Simulation summary

compound	case	method	remark	result
aminated m-HfO2(001) with 3.8 bridging NH2/nm² and 3.8 bridging OH/nm²	surface N atom (bonded to H and 2 Hf, and to Mo of the adsorbate; 0.1 Å above the adsorbate-free surface's top heavy atom) beside the adsorbed product of the step N-H* + MoO2Cl2 → N-MoO2Cl* + HCl, adsorption density 0.95 nm⁻²	PBEsol ΔSCF on r2SCAN+rVV10 geometries	its lab check passed, but had no case like this; the surface is metastable, as it has a lower form; the product may have lower forms	N 1s core ionization energy (relative to the vacuum level of the surface with no adsorbate, calibrated using one experimental peak) 401.74 eV
pristine β-Si3N4(0001)	surface N atom (bonded to 2 Si, and to Zr of the adsorbate; 0.2 Å below the adsorbate-free surface's top heavy atom; one of 3 alike) beside intact adsorbed Zr(NMe2)4, adsorption density 0.67 nm⁻²	PBEsol ΔSCF on r2SCAN+rVV10 geometries	its lab check passed, but had no case like this; the surface is metastable, as it has a lower form; partly dissociated, with a bond stretched by over 18%	N 1s core ionization energy (relative to the vacuum level of the surface with no adsorbate, calibrated using one experimental peak) 402.15 eV; ΔEB(N 1s) relative to the substrate line -0.66 eV
(111) surface of TiN with a full NH overlayer where the next nitrogen layer would lie	N atom (in C4H12NSi; bonded to 2 C and Si) of the adsorbed product of the step N-H* + SiH2(NEt2)2 → N-SiH2(NEt2)* + HNEt2, adsorption density 1.08 nm⁻²	RPBE ΔSCF on r2SCAN+rVV10 geometries	its lab check passed, but had no case like this; an idealized termination; the product may have lower forms; the hole is probably overscreened in this small cell	BE(N 1s) relative to the Fermi edge with single-line experimental calibration 399.28 eV; ΔEB(N 1s) relative to the substrate line 2.06 eV
hydroxylated wurtzite ZnO(0001), with 5.6 bridging OH per nm²	N atom (bonded to 2 C and Hf, and to Zn of the surface) of intact adsorbed HfCp(NMe2)3, coverage 0.92 per nm²	HSE06 ΔSCF on r2SCAN+rVV10 geometries	its lab check passed, but had no case like this; the slab has an unscreened polarization field; partly dissociated, with a bond stretched by over 18%; the slab's own field lowers the top's lines by roughly 0.2 eV against the substrate's; a bond of the surface opens	N 1s core ionization energy (relative to the vacuum level of the surface with no adsorbate, calibrated using one experimental peak) 400.96 eV